| Formula | Case | Theory | Core-level binding energy referenced to the VBM [eV] |
|---|---|---|---|
| monoclinic copper germanium sulfide | Cu 2p3/2 level | HSE06 | 929.72 |